DFT results

| formula | space group | method | remark | enthalpy of mixing ΔH_mix from the F-43m end members CuI and AuI [meV/atom] |
|---|---|---|---|---|
| Cu3AuI4 | P-43m | PBEsol+SOC | doubtful: it includes the strain energy of another functional's geometry | 6.274 |